Calculated properties

* SrAs2O6 (space group P-31m, #162): r2SCAN static dielectric constant 9.7
* YbNiAl4 (space group Cmcm, #63): PBEsol lowest principal resistivity ρ_min at room temperature (phonon scattering only) 6.51 μΩ cm, electrical resistivity anisotropy ratio (max/min) 3.59, ρ_ph(77 K) from Ziman's resistivity formula 1.45 μΩ cm, phonon-limited temperature coefficient of resistivity α (300 K) 0.379 % per K, Drude transport lifetime τ_tr at room temperature 30.4 fs, ħω_p (PBEsol) 3.84 eV